DFT-HSE06 predicts that ordered Mg0.75Zn0.25La (space group No. 123) has a density of electronic states g(E) within roughly 0.4 eV on either side of the Fermi level of 0.820 states/eV per atom.

DFT-r2SCAN gives a gold-on-palladium substitution (Au_Pd) (site 1 of 2) in Pd2In (space group No. 62) (1/16 substitution) a density of electronic states g(E) within roughly 0.4 eV on either side of the Fermi level of 0.350 states/eV per atom.

HISS gives N substituting for C (next to 4 Ge) in Ge6Si5C3 (space group Cm) (1 in 6) a density of electronic states g(E) within roughly 0.4 eV on either side of the Fermi level of 0.079 states/eV per atom.

DFT-PBEsol gives neutral antisite manganese on the cobalt sublattice (Mn_Co) in MnCoPdNi (space group No. 131) (simulation box of 32 atoms) a density of electronic states g(E) within roughly 0.4 eV on either side of the Fermi level of 1.244 states/eV per atom, a spin polarisation in the vicinity of the Fermi level of 3.37 %, a total magnetization of the cell of 45.29 μ_B and a maximum local spin moment of 3.385 μ_B.

DFT-HSE06 predicts that a zinc-on-aluminum substitution (Zn_Al) in La6Al2NO (space group No. 225) (1/8 substitution) has a density of electronic states g(E) within roughly 0.4 eV on either side of the Fermi level of 0.445 states/eV per atom.

DFT-r2SCAN predicts that a cadmium-on-gold substitution (Cd_Au) in BaAuCu (space group No. 187) (1/8 substitution) (remark: doubtful) has a density of electronic states g(E) within roughly 0.4 eV on either side of the Fermi level of 0.427 states/eV per atom.

r2SCAN+rVV10 gives A15 Fe a density of electronic states g(E) within roughly 0.4 eV on either side of the Fermi level of 0.678 states/eV per atom, a spin polarisation in the vicinity of the Fermi level of -61.39 % and a maximum local spin moment of 2.811 μ_B. Experiment gives Fe (γ (fcc), Fm-3m) an ordered moment of 0.7 μB (for Fe, approximate, metastable γ-Fe at low temperature).

DFT-PBEsol gives SrCaAg (space group No. 2) a density of electronic states g(E) within roughly 0.4 eV on either side of the Fermi level of 0.813 states/eV per atom.

DFT-PBEsol predicts that ordered Ta0.5Nb0.5C (space group No. 164) has a density of electronic states g(E) within roughly 0.4 eV on either side of the Fermi level of 0.421 states/eV per atom.

rev-vdW-DF2 gives neutral antisite germanium on the gallium sublattice (Ge_Ga) in Fe5GaGe2 (space group No. 139) (simulation box of 32 atoms) a density of electronic states g(E) within roughly 0.4 eV on either side of the Fermi level of 0.788 states/eV per atom, a spin polarisation in the vicinity of the Fermi level of 7.23 %, a total magnetization of the cell of 12.75 μ_B and a maximum local spin moment of 2.406 μ_B.

r2SCAN+SOC gives a neutral missing antimony atom (v_Sb) (site 1 of 2) in Sc4Sb2PS (space group No. 10) (simulation box of 32 atoms) a density of electronic states g(E) within roughly 0.4 eV on either side of the Fermi level of 0.408 states/eV per atom.

DFT-r2SCAN predicts that Ti2Mn2VNiAl2 (space group P-4m2) has a density of electronic states g(E) within roughly 0.4 eV on either side of the Fermi level of 0.797 states/eV per atom, a spin polarisation in the vicinity of the Fermi level of -16.16 % and a maximum local spin moment of 3.365 μ_B.

DFT-PBEsol gives a neutral Y vacancy (site 3 of 4) in Y5Ga3 (space group C2/m) (32-atom cell) a density of electronic states g(E) within roughly 0.4 eV on either side of the Fermi level of 1.029 states/eV per atom.

DFT-PBEsol gives Hf5ZrRu6 (space group No. 65) a density of electronic states g(E) within roughly 0.4 eV on either side of the Fermi level of 0.285 states/eV per atom.

rev-vdW-DF2 gives neutral antisite germanium on the silicon sublattice (Ge_Si) in La2Rh4Ge3Si (space group No. 115) (simulation box of 40 atoms) a density of electronic states g(E) within roughly 0.4 eV on either side of the Fermi level of 0.615 states/eV per atom.

HSEsol gives Na substituting for Si in fluorite-type CoSi2 (space group Fm-3m) (1 in 16) a density of electronic states g(E) within roughly 0.4 eV on either side of the Fermi level of 0.295 states/eV per atom.

MS0 predicts that a neutral missing tungsten atom (v_W) in Nb5W2 (space group No. 139) (simulation box of 35 atoms) has a density of electronic states g(E) within roughly 0.4 eV on either side of the Fermi level of 1.057 states/eV per atom.

optPBE-vdW gives a germanium-on-gallium substitution (Ge_Ga) (5-fold site) in La2Pt4Ga3Si (space group No. 21) (1/9 substitution) a density of electronic states g(E) within roughly 0.4 eV on either side of the Fermi level of 0.539 states/eV per atom.

vdW-DF3-opt2 gives a neutral Pd-on-Rh antisite in RhPd2In4 (space group I4/mmm) (28-atom cell) a density of electronic states g(E) within roughly 0.4 eV on either side of the Fermi level of 0.465 states/eV per atom.

rMS-RPBEl gives Cd substituting for Ga (site 1 of 3) in La2Pt3InGa4 (space group C222) (1 in 12) a density of electronic states g(E) within roughly 0.4 eV on either side of the Fermi level of 0.564 states/eV per atom.

DFT-r2SCAN predicts that a neutral interstitial carbon atom (C_i) in Ru6Pt (space group No. 12) (simulation box of 35 atoms) has a density of electronic states g(E) within roughly 0.4 eV on either side of the Fermi level of 0.929 states/eV per atom.

r2SCAN+D3(BJ) predicts that Al substituting for Ge in Hf3GeCN (space group P-3m1) (1 in 6) has a density of electronic states g(E) within roughly 0.4 eV on either side of the Fermi level of 0.274 states/eV per atom.

DFT-HSE06 predicts that Pd substituting for Bi in Bi2O2Te (space group I4/mmm) (1 in 10) has a density of electronic states g(E) within roughly 0.4 eV on either side of the Fermi level of 0.164 states/eV per atom.

HSE03 gives a bismuth-on-germanium substitution (Bi_Ge) (4-fold site) in Ba2AuIn4Ge3 (space group No. 21) (1/9 substitution) a density of electronic states g(E) within roughly 0.4 eV on either side of the Fermi level of 0.348 states/eV per atom.